| compound | method | remark | result |
|---|---|---|---|
| dipolar dissociation (DD) channel e⁻ + GaH2(PH3) → H⁻ + [GaH(PH3)]⁺ + e⁻ (gas phase) | ωB97M-V//ωB97X-D3(BJ) | not checked against measurements | 0 K thermochemical threshold energy 8.43 eV |
| gas-phase dissociation SiCl3(NHMe) → SiCl2(NHMe) + Cl | CCSD(T)//ωB97X-D3(BJ) | not checked against measurements | D_0 4.77 eV |